crystal	symmetry	theory	result
BaPd5	P6/mmm	DFT-r2SCAN	closest Pd–Pd contact distance 2.70 Å; Ba–Pd nearest-neighbor distance 3.20 Å
Y2MgCu	Cmcm	DFT-r2SCAN	average volume per atom 25 A^3/atom
Mg2HfAu3	P4/mmm	DFT-r2SCAN	formation energy -0.6 eV atom⁻¹
KMgCl3·6H2O	C2/c	DFT-r2SCAN	density of states effective mass for electrons 0.48 m_0; effective DOS N_c (T = 300 K) 8.3e+18 cm^-3; CB1–CB2 separation 0.83 eV; hole effective mass m_p* 34 m_0; density-of-states mass m_d* for holes 27 m_0; 300 K effective density of valence-band states N_V 3.5e+21 cm^-3
Sc3Ni2Rh	P4/mmm	DFT-r2SCAN	spectral extent of optical hyperbolicity 0.00 eV; mean interband ε″ (800–2500 nm) 28
Na3Sr3Sb2P	P-62m	r²SCAN+rVV10 shifted to the HSE06 gap	theoretical offset of the absorption onset above the band gap 0.03 eV; photon energy hν at the 10 per micron onset of direct absorption 2.37 eV; optical absorption coefficient for vertical transitions at a wavelength of 589 nm 3.9 per μm; limiting efficiency of a 0.5-micrometre-thick solar cell based on the direct absorption spectrum 25.6 %
BaSnP2Se8	P-3	r²SCAN+rVV10	barium 5p occupation number per atom 6.0; centre of gravity of the occupied Ba 5p states with respect to the top of the valence band -12.72 eV; tin 5s occupation number per atom 1.3; centre of gravity of the occupied Sn 5s states with respect to the top of the valence band -7.82 eV; tin 5p occupation number per atom 2.0; phosphorus 3p occupation number per atom 3.0
La5Cu2Ge	I4/mcm	DFT-r2SCAN	ρλ along the worst axis 25.2 ×10⁻¹⁶ Ω m²; spin polarisation of the current 7 %
C11H16ClNO3	P-1	DFT-HSE06	theoretical minimum direct band gap 3.05 eV; theoretical E_gap with SO coupling 3.01 eV
Zr6SnBi	Amm2	DFT-r2SCAN	total DOS at the Fermi energy calculated with SOC 0.66 per eV per atom
MgHf2ZrIr4	R-3m	DFT-r2SCAN	free-carrier plasma frequency 4.81 eV; square root of the mean-square Fermi velocity 4.61 ×10⁵ m/s; interconnect figure of merit ρλ 11.2 ×10⁻¹⁶ Ω m²; lowest free-carrier plasma energy 4.62 eV; maximum plasma frequency 4.91 eV; resistivity × MFP along the best axis 10.9 ×10⁻¹⁶ Ω m²
RaAs3	C2/m	r²SCAN+rVV10	wavelength at the reflectance minimum 480 nm; reflectance R(λ_dip) 35 %
LaAu2Sn2	I4/mmm	DFT-r2SCAN	lanthanum 5d occupation number per atom 2.0; La 5d-band center vs. E_F (occupied states) -2.52 eV; lanthanum 4f occupation number per atom 0.2; La 4f-band center vs. E_F (occupied states) -1.67 eV; gold 5d occupation number per atom 9.6; Au 5d-band center vs. E_F (occupied states) -5.08 eV
C13H14BrNO2S2	P-1	r²SCAN+rVV10	C–H nearest-neighbor distance 1.08 Å; C–N nearest-neighbor distance 1.16 Å; C–O nearest-neighbor distance 1.35 Å; closest C–C contact distance 1.37 Å; C–S nearest-neighbor distance 1.75 Å; C–Br nearest-neighbor distance 1.90 Å
W2MnFe5B2	P4/mbm	DFT-r2SCAN	⟨q_Bader⟩(W) 0.71 e; ⟨q_Bader⟩(Mn) 0.33 e; ⟨q_Bader⟩(Fe) -0.06 e; ⟨q_Bader⟩(B) -0.72 e
Sr3Si2As4	C2/c	r²SCAN+rVV10	electron effective mass m* 0.42 m_0
Rh3SiB	P2_1/m	DFT-r2SCAN	free-carrier plasma frequency 2.73 eV; square root of the mean-square Fermi velocity 2.60 ×10⁵ m/s; interconnect figure of merit ρλ 18.3 ×10⁻¹⁶ Ω m²; lowest free-carrier plasma energy 2.49 eV; maximum plasma frequency 2.89 eV; resistivity × MFP along the best axis 16.7 ×10⁻¹⁶ Ω m²
ZnIBr2	P1	r²SCAN+rVV10	⟨q_Bader⟩(Zn) 0.99 e; ⟨q_Bader⟩(I) -0.01 e; ⟨q_Bader⟩(Br) -0.49 e
Cd2P3Cl	C2/c	DFT-r2SCAN	shear modulus G 25.3 GPa; Young modulus 64.9 GPa; Poisson's ratio (μ) 0.28; density 4.32 g/cm3; modulus of hydrostatic compression 48.0 GPa; universal anisotropy index (5G_V/G_R + K_V/K_R − 6) 0.46
AcCO	C2/m	DFT-r2SCAN	distance to the convex hull 0.0 meV per atom; atomization energy per atom 6.75 eV atom⁻¹; density 7.33 g/cm3; energy of formation including the spin-orbit interaction -2.087 eV atom⁻¹
AuSb2	Pnnm	r²SCAN+rVV10	total DOS at the Fermi energy calculated with SOC 0.45 per eV per atom
Fe2AlSi	P4/mmm	DFT-r2SCAN	V_zz(Si) 1.25 ×10²¹ V/m²; electric field gradient asymmetry η at the silicon nucleus 0.00
Y3P	Pnma	r²SCAN+rVV10	formation energy -0.9 eV atom⁻¹
ordered Hf0.5Zr1.5Co	Fmm2	DFT-r2SCAN	shear modulus G 32.8 GPa; Young modulus 89.9 GPa; Poisson's ratio (μ) 0.37; density 8.55 g/cm3; modulus of hydrostatic compression 113 GPa; universal anisotropy index (5G_V/G_R + K_V/K_R − 6) 2.0